crystal	symmetry	method	modulus of rigidity (G) [GPa]	elastic modulus [GPa]
NbPSe	Immm	DFT (PBEsol)	82	207
O$_6$ScV$_2$	Cm	r2SCAN+U	36	99